DFT-r2SCAN run on H_i in a-In-Ge-O (In:Ge = 5:1), 155-atom sample no. 2, Fermi level at the conduction band minimum, against ½H2 (remark: a learned potential made the glass; not checked against measurements; includes a lasting rearrangement of the glass) finished: lowest formation energy over all sites for a hydroxyl next to two trapped electrons at charge -1 = 0.13 eV
DD-PBE0 run on interstitial H in amorphous In-Zn oxide (In:Zn = 1:3), 153-atom sample no. 3, Fermi level at the conduction band minimum, against ½H2 (remark: a learned potential made the glass; not checked against measurements; includes a lasting rearrangement of the glass) finished: lowest formation energy over all sites for a hydroxyl next to two trapped electrons at charge -1 = 0.41 eV